Calculated properties

crystal	space group	case	functional	remark	result
O vacancy near the interface of orthorhombic HfO2(100) on amorphous SiO2	-	1.8 Å into the orthorhombic HfO2 from interface 1, at a site bonded to 3 Hf	HSE06	one site in one model; a metastable level; this method missed its lab check	(0/-1) charge transition level above the VBM of amorphous SiO2 5.76 eV; EC − Et (0/-1, a-SiO2) 1.71 eV; Et − EV (-1/-2, o-HfO2) 4.77 eV; ε(-1/-2) below the CBM of orthorhombic HfO2 1.26 eV; (-1/-2) charge transition level above the VBM of amorphous SiO2 5.34 eV; EC − Et (-1/-2, a-SiO2) 2.13 eV
reaction [Ce(H2O)8]³⁺ + NO2⁻ ⇌ [Ce(NO2)(H2O)7]²⁺ + H2O in aqueous solution	-	ligand, in any protonation state: nitrite	ωB97M-V/C-PCM//B3LYP-D4 with no outer waters	the same calculation in ωB97M-V/SMD missed its lab check	base-10 logarithm of the binding constant K at 25 °C 10.8
nickel monosilicide	Pnma, orthorhombic	Pd randomly substituted for Ni, 12.0 per 100 lattice sites, or 24% of the Ni sites	r2SCAN on PBEsol geometries	-	electronic density of states at the Fermi energy, N(EF) 0.27 states/(eV atom)
C54-TiSi2(001), restructured from the clean surface, after adsorbing 7.7 N per nm²	-	reaction NH3(g) → N(surface) + 3/2 H2(g), 1.57 nm² cell	rev-vdW-DF2//r2SCAN+rVV10	not checked against measurements; a rebuilt layer, which a real surface needn't reach	mean energy change of the reaction on going from zero to this coverage -0.62 eV
reaction Ru(cyclo[CCHCHCHCH])(Cp)* → Ru(Cp)* + cyclo[CCHCHCHCH]* on Al/Ru-terminated RuAl(110)	-	-	harmonic transition-state theory on rev-vdW-DF2	this method missed its lab check on barriers; an adsorbate's ring lies on the surface, and has nearly left its metal; the barrier may be too low, as DFT didn't follow the whole path	log10 of the forward rate coefficient in s⁻¹ at 200 °C 5.8; log10 of the forward rate coefficient in s⁻¹ at 300 °C 7.1; log10 of the forward rate coefficient in s⁻¹ at 400 °C 8.0
gas-phase reaction SnCl2(NMe2)2 → SnCl(NMe2)2 + Cl	-	-	a collision-limit estimate on CCSD(T)//PBE0-D3(BJ)	not checked against measurements; the program warned about an electronic state	upper bound on log10(k∞/s⁻¹) at 200 °C -21.4; upper bound on log10(k∞/s⁻¹) at 300 °C -14.5; upper bound on log10(k∞/s⁻¹) at 400 °C -9.7
Si vacancy defect near the (001) Si/Al2O3 interface	-	1.8 Å into the Si from interface 2, the lower (001) face of Si against Al2O3, at a site bonded to 4 Si	TASK	one site in one model; one charge is only metastable; the defect moves or rebonds away from this site; includes a wider rearrangement of the stack; not converged with the cell's size; the same calculation in HSE06 missed its lab check	(+2/0) charge transition level above the Si VBM -0.62 eV
4H-SiC	P63mc	Y on Si's site, 4H polytype, quasi-cubic (k) Si site, neutral, 1 unpaired electron, 1e20 defects/cm³, averaged over directions	HSE06 (partly with r2SCAN force constants) + T-matrix and Boltzmann transport	the same calculation in r2SCAN missed its lab check; leaves out scattering by the defect's spin or reorientation; rough, as its electronic state depends on the k-points	thermal conductivity (lattice part, 200 K) 205 W/(m·K); thermal conductivity (lattice part, 400 K) 115 W/(m·K); thermal conductivity (lattice part, 600 K) 84.2 W/(m·K)
niobium subnitride	P-31m, trigonal	diffusion of interstitial oxygen, at the highest saddle for diffusion in three dimensions, O next to 4 Nb and 3 N	r²SCAN	rough, from a coarse k-mesh	trace of the relaxation volume tensor 7.7 Å3
rocksalt magnesium monoxide	-	carbon dopant on an oxygen site, net spin 2 μB at charge 0 and 1 μB at charge -1	HSE06	-	ΔQ (0/-1) 1.39 amu^½ Å; maximum atomic displacement between charge states 0 and -1 0.10 Å
product complex for the gas-phase ligand-exchange reaction BBr3 + Al(CH3)2Cl → BBr2Cl + Al(CH3)2Br	-	singlet	ωB97M-V//ωB97X-D3(BJ)	not checked against measurements	enthalpy relative to the separated reactants at 298 K -43.2 kJ mol⁻¹
Sc/P co-doped tetragonal Hf0.5Zr0.5O2 (P42/nmc) with 3.12% Sc and 3.12% P on the cation sites	-	stress-free, one quasi-random Hf15Zr15ScPO64 cell	HSE06 on r2SCAN+rVV10 geometries	not checked against measurements	theoretical energy band gap (counting any defect levels) 5.9 eV
amorphous InGaZnO_x (In/Ga/Zn molar ratio 2/1/2)	-	O atom (neighbours Zn at 1.98 Å (which has 4 O), Zn at 2.02 Å (5 O), In at 2.11 Å (6 O), In at 2.22 Å (6 O); 3.86 Å from the defect) at interstitial H (charge -1; as H on metal; nearest metals In at 1.8 Å, Zn at 1.9 Å, Ga at 2.7 Å, Zn at 2.8 Å and In at 3.6 Å)	r²SCAN	such values missed their lab check; a learned potential made the glass; usually not the lowest form at this charge; includes a lasting rearrangement of the glass	C_Q (e²qQ/h) of ¹⁷O 4.91 MHz; quadrupole asymmetry parameter η 0.45
Al(N(CH3)2)I_ads → Al(N(CH3)2)_ads + I_ads on Al-terminated D023-ZrAl3(110)	-	-	r2SCAN+rVV10//rev-vdW-DF2	this method puts whole depositions too far uphill	reaction energy with each species adsorbed separately 0.31 eV
monoclinic hafnium(IV) oxide	P2_1/c, monoclinic	oxygen vacancy neighboring a tungsten dopant on a hafnium site, charge +2, spin 1, on the O site with 3 Hf at a mean 2.08 Å, about C1 symmetry	HSE06	-	total hafnium spin population 0.13 electrons; total oxygen spin population 0.48 electrons; total tungsten spin population 1.39 electrons
monoclinic gallium sesquioxide	-	titanium dopant on a gallium site neighboring an aluminum dopant on a gallium site, charge 0, spin 1/2, on the Ga site with 6 O at a mean 2.00 Å and the Ga site with 6 O at a mean 2.00 Å, about C1 symmetry, nucleus: O with 2 Ga at 1.82 to 1.93 Å and 1 Ti at 2.01 Å, 2.01 Å from the atom with the most spin	r2SCAN on HSE06 geometries	-	N↑ − N↓ in the atom's Voronoi cell 0.019 electrons
B/TaSi2(10-12) (Si-terminated surface)	-	1.0 B atoms/nm², most stable site	rev-vdW-DF2	-	r(B–nearest Ta) 2.43 Å
aqueous cleavage of the Si-O bond of Si(OH)3-OB(OH)3⁻ (a cluster model of borosilicate glass) by HO2⁻ (keeping its O-O bond)	-	3 further explicit waters, etchant at 1 mol/L, associative path	ωB97M-V/C-PCM//B3LYP-D4	this method missed its lab check; continuum solvation is poor at so high a charge	ΔGRC relative to isolated reactants (T = 25 °C) -5.2 kJ mol⁻¹; free energy of the Si–O bond-forming transition state TS1 relative to the isolated reactants at 25 °C 31.1 kJ mol⁻¹; Gibbs free energy change for forming the intermediate adduct from the separated reactants at 25 °C 20.0 kJ mol⁻¹; ΔG(TS2, Si–O cleavage + 2 H transfers) vs. separated reactants at 25 °C 55.3 kJ mol⁻¹; Gibbs free energy of the product complex relative to the separated reactants at 25 °C 13.4 kJ mol⁻¹
Al(N(CH3)2)2(EtCp)_ads → Al(N(CH3)2)(EtCp)_ads + N(CH3)2_ads on the Al/Ir-terminated IrAl (110) surface	-	-	optB88-vdW//rev-vdW-DF2	the same calculation in rev-vdW-DF2 missed its lab check; an adsorbate's ring lies on the surface, and has nearly left its metal	barrier height from the adsorbed reactant to the transition state 1.11 eV
amorphous In-Ga-Zn oxide (In:Ga:Zn = 2:3:1)	-	O atom (bonded to 1 In, 1 Ga and 1 Zn; 2.51 Å from the defect) at an O vacancy holding one H (charge -1; as H on metal; the missing O was bonded to 1 In, 1 Ga and 1 Zn; nearest metals In at 1.8 Å, Zn at 2.1 Å, Ga at 2.3 Å, In at 3.2 Å and In at 3.3 Å)	LAK on r2SCAN geometries	such values missed their lab check; a learned potential made the glass; it may ionize in a larger cell; metals trap two of the electrons, and in HSE06 such forms are almost never as stable as charge +1; includes a lasting rearrangement of the glass; the sign means little, as η is near 1	C_Q (e²qQ/h) of ¹⁷O -3.14 MHz
fluorinated ZnO(10-10) (wurtzite) with F at 11.9 per nm²	-	C atom (in C5HF6O2; bonded to 3 F and C; one of 2 alike) of reacted hexafluoroacetylacetone (enol) (split into C5HF6O2 (on Zn) and H (on O)), coverage 0.75 per nm²	r2SCAN ΔSCF on r2SCAN+rVV10 geometries	not checked against measurements; the surface is metastable, as it has a lower form; other products may be lower	carbon 1s core-level shift relative to C bonded to 3 F and C in hexafluoroacetylacetone vapour, averaged over 2 such atoms -0.59 eV; initial-state part of the C 1s shift (relative to C bonded to 3 F and C in gaseous Hhfac, a mean over 2 such atoms) 0.48 eV; final-state (screening) part of the C 1s shift (relative to C bonded to 3 F and C in gaseous Hhfac, a mean over 2 such atoms) -1.07 eV
TS of the ligand exchange ScBr3(g) + SiF4(g) → ScBr2F(g) + SiBrF3(g)	-	singlet path	ωB97X-D3(BJ)	-	breaking Sc–Br bond length 2.55 Å; Mayer bond index of the breaking Sc···Br bond 0.66; breaking Si–F bond length 1.76 Å; Mayer bond index of the breaking Si···F bond 0.70; Sc-F distance (forming bond) 2.04 Å; Mayer bond order between the bond-forming Sc and F atoms 0.34
polar orthorhombic HfO2 (space group 29) with cation-site Gd at 12.5% and compensating O vacancies on 3.12% of the O sublattice	-	clamped to the polar phase's (111) plane at -2% biaxial strain, in its own lowest orientation, one quasi-random Hf28Gd4O62 cell	r2SCAN+rVV10	-	average AIM (Bader) charge of Gd 2.20 e; average AIM (Bader) charge of Hf 2.72 e; average AIM (Bader) charge of O -1.37 e
CuAu-I ordered InGaAs2	P-4m2	Ru on Ga's site, In and Ga in alternate (001) planes (the real alloy is mostly random), charge +1	r²SCAN	such values missed their lab check; one k-point can split like atoms by about 0.3 eV	As 3d core-electron binding energy shift ΔCEBE referenced to defect-free bulk (initial-state model, mean of 4 atoms at a distance of 2.4 Å from the defect centre) 0.43 eV